Simulation summary

| Compound | Symmetry | Theory | Remark | Energy of mixing ΔE_mix (reference states: Li2TaO2 and Li2NbO2, both in space group P-3m1) [meV/atom] |
|---|---|---|---|---|
| NbTa2Li6O6 | #162 | DFT (PBE) | doubtful: it includes the strain energy of another functional's geometry | -1.118 |